Within r2SCAN+U and HSE06, rhombohedral F6 Mn1 W1 (space group No. 148) is found to have a highest LO frequency of the IR-active modes of 630 1/cm. Within r2SCAN and r2SCAN+rVV10, orthorhombic Cu2 I3 Rb1 (space group No. 63) is found to have a highest LO frequency of the IR-active modes of 182 1/cm. Within r2SCAN+SOC, electron transport in monoclinic ordered CuAlSe0.5S1.5 (space group No. 5) is found to have a maximum PF/τ at 300 K of 5.5 ×10¹⁰ W/(m K² s), a maximum PF/τ at 600 K of 20 ×10¹⁰ W/(m K² s) and a maximum PF/τ at 900 K of 39 ×10¹⁰ W/(m K² s). P-type carriers in trigonal Pt2 Se3 Tl1 (space group No. 164) was studied in r2SCAN+SOC (remark: The undoped crystal's own electrons and holes change the coefficient by 10 μV/K or more up to 10¹⁸ per cm³ at 600 K and up to 10¹⁹ at 900 K, and the second set's often at heavier doping and lower temperature too. Those values hang on the gap, and on giving electrons and holes the same relaxation time. r2SCAN usually makes a gap too narrow. HSE06 gives these bands a gap of 0.92 eV), where its thermopower S with 1e+18 carriers/cm³ at 600 K equals 580 μV/K, its thermopower S with 1e+19 carriers/cm³ at 600 K equals 423 μV/K, its thermopower S with 1e+20 carriers/cm³ at 600 K equals 236 μV/K and its thermopower S with 1e+21 carriers/cm³ at 600 K equals 86 μV/K.